DFT results

Calculations on a Cᵢ center in alpha-Si₃N₄ with r2SCAN with HSE06 band edges yield a zero-phonon line for electron capture in charge state -1 of 3.11 eV, a lattice reorganization energy λ (e⁻ capture, initial q = -1) of 1.88 eV, a free-to-bound emission peak (radiative electron capture, initial q = -1) of 1.23 eV and a FWHM at 300 K of the luminescence from electron capture by a centre of charge -1 of 0.92 eV. Calculations on a Fᵢ center in Y(CN₂)F (P2₁/m) with r2SCAN with HSE06 band edges (remark: further charges may be stable) yield a FWHM at 300 K of the luminescence from electron capture by a centre of charge 0 of 0.81 eV. Calculations on a dilute O(C) center in Mn₂₃C₆ (Fm3̄m) with DFT-r2SCAN (remark: with a chemical potential of -0.08 eV for the replaced atom) yield a solution energy referenced to the solute's elemental chemical potential of -1.14 eV. With DFT-r2SCAN, we obtain for Sc₃PtAl₃Ge₂ (0001) (P6̄2m) (outermost layer Al₃Ge₂, subsurface Sc₃Pt and, on the other side, outermost layer Sc₃Pt, subsurface Al₃Ge₂) a mean surface excess energy per unit area of 1.85 J m-2 and a mean direction-averaged surface stress (tensile positive) of 2.1 N/m. Calculations on the (100) surface of Mg3Sn2O7 (Cmc21) (ending in O over Mg) with DFT-r2SCAN yield a perpendicular relaxation of the outermost oxygen atoms away from the slab's central plane of -0.07 Å. With DFT-r2SCAN, we obtain for a (110) slab of umangite (Cu₃Se₂) (outermost layer half a plane of Cu, subsurface Se) a workfunction of 5.5 eV. Calculations on the (103) surface of PuCo2Si2 (I4/mmm) (ending in Co over Si) with DFT-r2SCAN yield a workfunction of 3.8 eV. With DFT-r2SCAN, we obtain for tetrahedrite Cu₁₂Sb₄S₁₃ a calculated E_g (with SOC) of 0.00 eV. Calculations on the (v(O) + Al(Hf)) complex in HfZrO₄ (Pc) (an ordered alloy) with DFT-HSE06 yield a pairing energy for Fermi level in the middle of the gap (energy cost of separating the pair) of 1.24 eV, a pairing energy for Fermi level at the conduction band minimum (energy cost of separating the pair) of -0.24 eV and a pairing energy for neutral defects (energy cost of separating the pair) of 3.62 eV. With r2SCAN with HSE06 band edges, we obtain for a Mg(Si) center in orthoenstatite MgSiO₃ (site 8c at 0.2 0.03 0.84) a zero-phonon line for electron capture in charge state -1 of 3.77 eV, a lattice reorganization energy λ (e⁻ capture, initial q = -1) of 1.29 eV, an avg. phonon energy (e⁻ capture at q = -1) of 74 meV, a lower limit on the Huang–Rhys factor for electron capture by a center of charge -1 of 17.3, a classical barrier for nonradiative electron capture in the -1 charge state of 1.19 eV and a free-to-bound emission peak (radiative electron capture, initial q = -1) of 2.47 eV. Calculations on the (0001) surface of HoCo3Cu2 (P6/mmm) (ending in HoCu2 over 3 Co and, on the other side, ending in 3 Co over HoCu2) with DFT-r2SCAN yield a mean surface excess energy per unit area of 2.02 J m-2 and a mean direction-averaged surface stress (tensile positive) of 0.7 N/m. With DFT-HSE06, we obtain for the (Hᵢ + Zr(Si)) complex in alpha-quartz SiO₂ (remark: shallow levels aren't counted) a maximum stable charge of 1 e and a most negative stable charge state of -1 e.